Calculated properties

[r2SCAN + spin-orbit coupling] Fe2IrCu (Cmmm): m_orb(Fe) for M ∥ a = 0.059 μ_B, orbital moment μ_L of Fe for b-axis magnetisation = 0.063 μ_B
[r2SCAN+rVV10] 2H-chromium disulfide (P63/mmc): energy above the convex hull = 177 meV/atom, E_coh = 4.01 eV per atom, density = 3.79 g/cm^3
[r2SCAN+rVV10 shifted to the HSE06 gap] GeI2 (germanium diiodide) (R-3m): RI at 589 nm (polarization ⊥ c) = 3.15, index of refraction for c-polarized light (589 nm) = 2.93
[DFT (r2SCAN)] LaPt2CuAl (I-4m2): elastic stiffness constant C11 = 155 GPa, elastic stiffness constant C12 = 91.9 GPa, elastic stiffness constant C13 = 119 GPa, elastic stiffness constant C33 = 169 GPa, elastic stiffness constant C44 = 30.8 GPa, elastic stiffness constant C66 = 15.2 GPa
[DFT (r2SCAN)] Co2FeGe (P4/mmm): unscreened Drude plasma energy = 5.31 eV, smallest principal Drude plasma energy ħω_p = 5.21 eV, lowest-energy plasmon = 19.15 eV, absorptance averaged over the solar spectrum in the opaque limit = 44 %, visible transmittance T_vis at a film thickness of 10 nm = 17 %, width of the hyperbolic region = 0.00 eV
[DFT (r2SCAN)] CaGeP2 (I-42d): calculated E_g^dir = 1.91 eV
[hybrid DFT (HSE06)] Tl3Ce2YSe6 (C2/m): calculated band-gap energy = 1.9 eV
[DFT (r2SCAN)] Ruddlesden-Popper strontium orthotitanate (I4/mmm): modulus of elasticity in shear = 82.5 GPa, Young modulus = 207 GPa, Poisson ratio = 0.25, density = 5.01 g/cm^3, inverse volume compressibility = 139 GPa, A_U = 0.06 [experiment: density 4.7 g/cm³]
[r2SCAN+rVV10] K2TeSe4 (C2/m): density-of-states mass of conduction electrons = 1.3 m_0, effective density of states in the conduction band at 300 K = 3.6e+19 cm^-3, CB1–CB2 separation = 0.63 eV, effective hole mass = 0.55 m_0, m*_DOS,h = 0.68 m_0, N_v at 300 K = 1.4e+19 cm^-3
[DFT (r2SCAN)] La3AlTiS7 (P63): m_h* (ab plane) = 36 m_0, effective hole mass along the crystallographic c axis = 0.67 m_0
[DFT (r2SCAN)] PdSnAs (P21/c): elastic stiffness constant C46 = -0.6 GPa
[DFT (r2SCAN)] Ba2MnPd3As4 (P-4m2): bulk elastic modulus = 77 GPa
[DFT (r2SCAN)] CaYIn2 (P4/mmm): mean Bader basin volume V_Bader of Ca = 15.3 Å^3, mean Bader basin volume V_Bader of Y = 18.7 Å^3, mean Bader basin volume V_Bader of In = 37.6 Å^3
[DFT (r2SCAN)] VCr5Ge2 (P-4m2): density = 7.89 g/cm^3
[r2SCAN+rVV10] C12H11NO2S (P-1): S quadrupolar coupling constant C_Q (absolute value) = 39.1 MHz, highest zero-field quadrupole resonance frequency of the S nuclei = 21.6 MHz
[DFT (r2SCAN)] SrAgAsO4 (Cmcm): mean net atomic charge of Ag from Bader analysis = 0.66 e, mean net atomic charge of Sr from Bader analysis = 1.67 e, mean net atomic charge of As from Bader analysis = 2.81 e, mean net atomic charge of O from Bader analysis = -1.28 e
[DFT (r2SCAN)] Y3AsS2 (Immm): reflectance at 450 nm = 16 %, reflectance at 550 nm = 7 %, reflectance at 633 nm = 53 %, reflectance at 650 nm = 62 %
[DFT (r2SCAN)] Ba2Al3O6F (P-1): calculated band-gap energy = 5.0 eV
[DFT (r2SCAN)] Nb10Sn3Ge3 (Fmm2): volume-normalised absorption cross-section of a small spherical particle in water over 400–700 nm = 13 μm²/μm³, volume-normalised absorption cross-section of a small spherical particle in water over 700–1350 nm = 4.5 μm²/μm³
[r2SCAN+rVV10 shifted to the HSE06 gap] ThTe3 (thorium tritelluride) (P21/m): refractive index in the long-wavelength limit = 3.19, high-frequency dielectric constant ε_∞ = 10.2, refractive index at 589 nm = 3.69, Δn(λ → ∞) = 0.968, birefringence (λ = 589 nm) = 1.379, direct absorption edge (α = 1 μm⁻¹) = 1.20 eV
[DFT (r2SCAN)] Sc2Zn3Ga3 (Pmmm): ε_2^inter(3 eV) = 14, ε_2^inter(5 eV) = 11
[DFT (r2SCAN)] ZrTiCS (P-3m1): CIELAB lightness = 72, CIELAB red-green coordinate a* = 3, CIELAB b* (+ yellow, − blue) = 10, C* = 10
[r2SCAN+U] 2H-CuFeO2 (P63/mmc): Weiss constant θ = -52 K
[DFT (r2SCAN)] Mn4Se2S3 (C2/m): modulus of elasticity in shear = 32.2 GPa, Young modulus = 81.9 GPa, Poisson ratio = 0.27, density = 4.61 g/cm^3, inverse volume compressibility = 59.4 GPa, A_U = 0.11
[hybrid DFT (HSE06)] Pd9SnGe2 (P4/mmm): calculated band-gap energy = 0.0 eV
[DFT (r2SCAN)] MnPd14Sn (P4/mmm): mean net atomic charge of Mn from Bader analysis = 0.98 e, mean net atomic charge of Pd from Bader analysis = -0.14 e, mean net atomic charge of Sn from Bader analysis = 0.94 e
[DFT (r2SCAN)] Sr2Pd3AuSb4 (P-4m2): plasma frequency ω_p = 3.98 eV, rms electron group velocity at E_F = 6.61 ×10⁵ m/s, ρλ = 21.5 ×10⁻¹⁶ Ω m², minimum unscreened plasma frequency = 3.23 eV, maximum Drude plasma frequency = 4.31 eV, figure of merit ρλ along the optimal transport axis = 18.3 ×10⁻¹⁶ Ω m²
[DFT (r2SCAN)] La2MgAu3Ga4 (P-4m2): unscreened Drude plasma energy = 4.79 eV, smallest principal Drude plasma energy ħω_p = 4.08 eV, lowest-energy plasmon = 13.05 eV, plasmonic figure of merit −ε′/ε″ at 633 nm = 0.09, absorptance averaged over the solar spectrum in the opaque limit = 41 %, visible transmittance T_vis at a film thickness of 10 nm = 28 %
[r2SCAN + spin-orbit coupling] Na3Ag3Sb2 (R-3m): VB spin splitting = 0.00 meV, valence-band spin-splitting constant = 0.00 eV Å, conduction-band spin splitting = 0.00 meV, SOC-induced spin-splitting parameter α (conduction band) = 0.00 eV Å
[r2SCAN+rVV10] Tl2CdSnTe4 (I-42m): m_h* (ab plane) = 0.31 m_0, effective hole mass along the crystallographic c axis = 1.4 m_0
[DFT (r2SCAN)] Ta2FeNi (Amm2): occupation n_5d per Ta atom = 4.1, E_F-referenced center of mass of the occupied Ta 5d partial DOS = -2.93 eV, occupation n_3d per Fe atom = 6.9, E_F-referenced center of mass of the occupied Fe 3d partial DOS = -2.11 eV, occupation n_3d per Ni atom = 8.7, E_F-referenced center of mass of the occupied Ni 3d partial DOS = -2.88 eV
[DFT (r2SCAN)] RbZn(HSeO3)2Cl (P2/c): effective electron mass at 4° to the a* axis = 1.1 m_0, electron effective mass along the b axis = 1.6 m_0, m_e* at 4° from c = 1.9 m_0